Computed values

compound & symmetry & system & method & SOC-included HSE06 gap of the input bands [eV] \\
\hline
CuCsO & Cmcm & temperature: 600, bands: hse06, carriers: holes, doping: 19 & r2SCAN's bands fitted to HSE06's (with spin-orbit coupling) & 2.25 \\